[DFT (r2SCAN)] Pd6Pt5Cu in Cmmm: calculated bandgap = 0.00 eV